PBEsol on HSE06 geometries predicts that aluminum-site germanium paired with aluminum-site zinc in w-AlN (charge -1, spin 1/2, about C1 symmetry, nucleus: Ge with 4 N at 1.90 to 2.00 Å, part of the defect and with the most spin) (remark: this charge is never the stable one) has a quadrupole coupling eQVzz/h of ⁷³Ge of 30.8 MHz and a net spin on the atom (in its Voronoi cell) of 0.232 electrons.

DD-PBE0 on HSE06 geometries predicts that Si on Ge's site next to Y on Ge's site in alpha-quartz GeO2 in P3121 (charge 0, spin 1/2, about C1 symmetry, nucleus: Ge with 4 O at 1.70 to 1.77 Å, 4.04 Å from the atom with the most spin) (remark: a lower, rearranged state exists) has a quadrupole coupling eQVzz/h of ⁷³Ge of 33.9 MHz and a net spin on the atom (in its Voronoi cell) of 0.000 electrons.